Simulation summary

| Compound | System | Functional | Remark | (-1/-2) charge transition level above the VBM of amorphous SiO$_{2}$ [eV] | CTL (-1/-2) depth below the a-SiO$_{2}$ CBM [eV] |
|---|---|---|---|---|---|
| V_C near the interface of 4H-SiC with SiO$_{2}$ on both polar c-plane faces | distance 5.8 Å into the 4H-SiC layer from interface 2, 4H-SiC C-face (000$\bar{1}$) / SiO$_{2}$, site with 4 bonds to Si | HSE | one site in one model; a metastable level; this method missed its lab check | 5.10 | 2.37 |